Computed values

Within DFT-HSE06, an Al(Hf)-Ca(Hf) pair in baddeleyite-type hafnium dioxide (remark: the host may rearrange around Al_Hf–Ca_Hf(0)) is found to have a spin magnetic moment in the 0 charge state of 1 μ_B.
An Al(Si)-O(C) pair in 3C-silicon carbide was studied in DFT-HSE06, where its spin magnetic moment in the +1 charge state equals 0 μ_B.
Within DFT-HSE06, Ca on Ga's site next to Mg on Ga's site in β-Ga2O3 (space group C2/m) is found to have a spin magnetic moment in the 0 charge state of 0 μ_B, a spin magnetic moment in the -1 charge state of 1 μ_B and a spin magnetic moment in the -2 charge state of 0 μ_B.
Within DFT-HSE06, Ga vacancy in wurtzite GaN (space group P63mc) is found to have a spin magnetic moment in the -1 charge state of 2 μ_B, a spin magnetic moment in the -2 charge state of 1 μ_B and a spin magnetic moment in the -3 charge state of 0 μ_B.
An As(Si)-C(Si) pair in α-quartz silicon dioxide was studied in DFT-HSE06, where its spin magnetic moment in the +1 charge state equals 0 μ_B.
A Cl(O)-F(O) pair in α-aluminium oxide (space group No. 167) was studied in DFT-HSE06 (remark: a lower state of Cl_O–F_O(+3) may be missing), where its spin magnetic moment in the +3 charge state equals 1 μ_B.
F on O's site next to F on O's site in monoclinic ZrO2 (space group P21/c) was studied in DFT-HSE06, where its spin magnetic moment in the +2 charge state equals 0 μ_B and its spin magnetic moment in the +1 charge state equals 1 μ_B.
Within DFT-HSE06, a Mg(Hf)-Mg(Hf) pair in ordered Hf₀.₅Zr₀.₅O₂ (space group No. 7) (an ordered alloy) (remark: the host may rearrange around Mg_Hf–Mg_Hf(0)) is found to have a spin magnetic moment in the 0 charge state of 0 μ_B.